| Crystal | Method | Result |
|---|---|---|
| coherently strained Rh on Pt(111) | r²SCAN+rVV10 | biaxial misfit strain (positive if stretched) (against its own fcc (111)) 3.6 % |
| pseudomorphic Au on Pd(100) | r²SCAN+rVV10 | biaxial misfit strain (positive if stretched) (against its own fcc (100)) -5.1 % |
| coherently strained Ir on Rh(111) | r²SCAN+rVV10 | biaxial misfit strain (positive if stretched) (against its own fcc (111)) -1.2 % |